First-principles data

We ran r²SCAN-D4//ωB97X-D3(BJ) on the gas-phase ion-pair formation e⁻ + RuH(iPr-amd)(CO)2 → Ru(iPr-amd)(CO)2⁺ + H⁻ + e⁻ (iPr-amd: N,N'-diisopropylacetamidinato) (remark: not checked against measurements; a ground state's spin is unsure) and found that its thermodynamic energy threshold E_thr at 0 K is 9.08 eV.
When a (10-10) slab in vacuum with 6 cation layers cleaved from bulk wurtzite GaN (space group P6_3mc) (bare 2×1 slab) is calculated with one-shot HSE06 on r²SCAN+rVV10 orbitals and geometries (remark: this method missed its lab check; the k-mesh can miss a band edge), the ionization energy (IE) from the bulk VBM to the mean vacuum level of the two faces is 6.60 eV.
We ran GGA-PBEsol on polar orthorhombic (Pca21) HfO2 with Mg on 6.25% of the cation sites and W on 6.25% of the cation sites (stress-free, one quasi-random Hf28Mg2W2O64 cell, single domain, axis 1 the long one and 3 along the polarization as counted from fluorite) (remark: not checked against measurements) and found that its C11 is 346 GPa, its C22 is 375 GPa, its C33 is 370 GPa, its C23 is 122 GPa, its C13 is 101 GPa and its C12 is 134 GPa.
When InGaZnO4 (R3m) with W on 4% of the Zn sites (4.9×10²⁰ cm⁻³) (crystal with Ga and Zn in separate layers, periodic array of neutral dopants, at the undoped r2SCAN lattice, site symmetry 3m, no spin-orbit coupling) is calculated with TASK on r²SCAN geometries (remark: not checked against measurements), the average position of the lowest minority-spin W d state in the conduction band above E_VBM is 4.92 eV, the minimum energy of the lowest spin-minority W d level in the CB, measured from the valence band maximum is 4.73 eV, the top of the lowest spin-minority W d-derived band in the CB, measured from the VBM is 5.04 eV, the occupancy of the lowest W d level in the conduction band, minority spin is 0.0 % and the PDOS weight on W of the lowest minority-spin W-d conduction-band level is 60 %.
When an O atom (neighbours Ga at 1.86 Å (which has 4 O), Zn at 2.00 Å (4 O), In at 2.19 Å (5 O), In at 2.57 Å (4 O); 2.23 Å from the defect) at an O vacancy (charge 0; the missing O was bonded to 2 In and 1 Ga; nearest metals In at 1.5 Å, In at 2.0 Å, Ga at 2.1 Å, Ga at 3.2 Å and Zn at 3.4 Å) in amorphous multicomponent oxide with In, Ga and Zn cations in a mole ratio of 2:1:2 is calculated with r²SCAN (remark: not checked against measurements; a learned potential made the glass; with the core hole its sign may differ), the O 1s binding energy shift without final-state effects, relative to the O average in the defect-free film is 0.21 eV and the initial-state O 1s core-level binding energy shift relative to the same atom in the defect-free structure is 0.59 eV.
When the etch step (*Si)2(*SiCl)SiCl + Cl(g) → (*Si)(*SiCl)SiCl2 + *Si• (Cl• breaking the Si-Si back bond; biaxially strained by -2%) on Si(100)-(2×1), with one Cl on each dimer atom (1.14 nm² cell) is calculated with r²SCAN+rVV10 (remark: not checked against measurements; its electronic state is in doubt; without the halogen atom's spin-orbit coupling), the ΔE_rxn (separated reactants → product) is -1.36 eV.
We ran GGA-PBEsol on H at the Σ = 9 (114)[1-10] symmetric tilt grain boundary in bcc W (with 1.17 solute atoms per square nanometre) (remark: the same calculation in r2SCAN missed its lab check) and found that its energy change on moving the solute from its most stable bulk W site to the most stable segregation site (negative if bound) is -1.12 eV.
We ran HSE on S on O's site next to a vacancy of Si in α-quartz SiO2 (P3221) (charge -1, spin 1/2, about C1 symmetry, nucleus: O with 1 S at 1.63 Å and 1 Si at 1.65 Å, 1.63 Å from the atom with the most spin) (remark: this charge is never the stable one) and found that its local p-channel spin population (PAW-sphere projection) is 0.049 electrons.
When an O atom (bonded to 2 Ga and 1 Zn; 2.35 Å from the defect) at interstitial H (charge -1; as a hydroxyl; nearest metals Ga at 2.4 Å, Ga at 2.6 Å, Zn at 2.7 Å, Ga at 2.8 Å and Ga at 2.8 Å) in a-Ga-Zn-O (cation ratio Ga:Zn = 1:1) is calculated with HSE06 on r²SCAN geometries (remark: such values missed their lab check; a learned potential made the glass; metals trap two of the electrons), the C_Q(¹⁷O) is 4.54 MHz.
When the reaction RuO4* → RuO3* + O* on Ru(0001) precovered with 5.9 CH3 per nm² (1.02 nm² cell) is calculated with optB88-vdW//rev-vdW-DF2 (remark: the same calculation in rev-vdW-DF2 missed its lab check on clean surfaces' barriers; an adsorbed state may be short-lived; it may split as it lands), the activation barrier relative to the adsorbed reactant is 0.04 eV.
When a Ga atom (bonded to 4 O; 3.37 Å from the defect) at an O vacancy with one H 2.3 Å away (charge -1; as H on metal; the missing O was bonded to 3 Ga; the metals nearest to the vacant site are Ga at 1.0 Å, Ga at 1.7 Å, Ga at 3.0 Å, Ga at 3.5 Å and Ga at 3.6 Å) in amorphous Ga2O3 is calculated with r²SCAN (remark: such values missed their lab check; a learned potential made the glass; metals trap two of the electrons; includes a lasting rearrangement of the glass; the sign means little, as η is near 1), the C_Q (e²qQ/h) of ⁷¹Ga is -17.7 MHz and the electric field gradient asymmetry parameter is 0.92.
When F-43m BAs with [Cd_B] = 1.1×10²¹ cm⁻³ (3.12% of B sites) (periodically repeated neutral dopants, lattice constants fixed at the undoped r2SCAN values, no SOC) is calculated with r²SCAN (remark: the same calculation in HSE06 missed its lab check), the computed doping-induced band gap change between the host-like band edges is -0.298 eV.
We ran rev-vdW-DF2 on an adlayer of NH3 on Al/Ru-terminated RuAl(110) (1.01 nm² cell) (remark: not checked against measurements) and found that its average E_ads at 1.0 adsorbates/nm², negative for exothermic adsorption is -1.07 eV, its average E_ads at 2.0 adsorbates/nm², negative for exothermic adsorption is -1.00 eV, its average E_ads at 3.0 adsorbates/nm², negative for exothermic adsorption is -0.92 eV, its average E_ads at 3.9 adsorbates/nm², negative for exothermic adsorption is -0.87 eV, its average E_ads at 4.9 adsorbates/nm², negative for exothermic adsorption is -0.78 eV and its average E_ads at 5.9 adsorbates/nm², negative for exothermic adsorption is -0.71 eV.
When a freestanding (100) thin film (t = 0.8 nm) of CuAl₂ (copper dialuminide) (I4/mcm, no. 140) (8-atomic-layer slab with two Al-terminated surfaces, each cleaved 1.09 Å above the underlying Al layer, top side carrying an ordered O adlayer of 3.5 × 10¹⁴ atoms/cm²) is calculated with r²SCAN (remark: partly reconstructed from the ideal cut), the DOS at E_F per conductor atom is 0.251 states/(eV atom).
We ran r²SCAN on Au on Si's site in zinc-blende SiGe (F-43m) (an ordered alloy, charge -1) (remark: such values missed their lab check; the ground state's spin is unsure; one k-point can split like atoms by about 0.3 eV) and found that its Ge 2p binding energy shift from the defect-free crystal in the initial-state approximation, for one atom 2.4 Å from the defect centre (lower value of 2 site types at this distance) is -0.78 eV, its average initial-state Ge 2p core-level shift (CLS, binding-energy scale) from pristine bulk for 2 atoms in the shell 2.4 Å from the defect center, higher in value of the shell's 2 environments is -0.60 eV and its initial-state chemical shift of the germanium 2p binding energy for one atom 2.5 Å from the centre of the defect, referenced to the perfect lattice is -0.29 eV.
We ran HSE06 on r²SCAN geometries on an O atom (bonded to 1 Ga and 2 Zn; 3.16 Å from the defect) at an O vacancy (charge +2; the missing O was bonded to 1 In, 1 Ga and 1 Zn; nearest metals In at 2.2 Å, Ga at 2.3 Å, Zn at 2.4 Å, Zn at 3.2 Å and Zn at 3.3 Å) in amorphous multicomponent oxide with In, Ga and Zn cations in a mole ratio of 1:1:2 (remark: such values missed their lab check; a learned potential made the glass) and found that its C_Q(¹⁷O) is 5.88 MHz.